Cs₂SiF₆ (space group Fm3̄m), keeping the Cs₂GeF₆ lattice by GW (G0W0 from r2SCAN) => calculated band-gap energy 11.03 eV
CsCl-type CoSi, ferromagnetic (001) planes stacked antiferromagnetically by r2SCAN meta-GGA => magnetic moment per atom 0.00 μB per atom
CGa₄Cl₆O (space group R3m) by SevenNet-l3i5+D3(BJ) (machine-learned potential) (remark: without LO-TO splitting) => highest-frequency Γ mode without LO–TO splitting 2224 cm⁻¹
SnMgSe₂ (space group Pmc2₁), keeping the PbMgSe₂ lattice by DFT (PBEsol) => effective mass of electrons 0.53 mₑ
Ga₂Al₃NSb₄ (space group R3m) by SevenNet-l3i5 (machine-learned potential) => lowest optical-branch frequency at the BZ center (negative for an imaginary mode) -310.0 cm⁻¹
Fe2NiZnN (space group P4/mmm) by PET-OMat-S (machine-learned potential) => elastic constant C44 63.95 GPa, ν_VRH 0.293, longitudinal wave speed c_L in a polycrystal 5.751 km/s, transverse sound velocity v_t of the polycrystalline aggregate 3.112 km/s, θ_D^el 466.6 K
SbCl₅ (space group P2₁/c), at p = 1 GPa by r2SCAN+D3(BJ) => effective mass of electrons 0.99 mₑ
Ti₃C (space group Cmcm) by optB86b-vdW (remark: doubtful: it includes the strain energy of another functional's geometry) => ΔH_f -0.41 eV per atom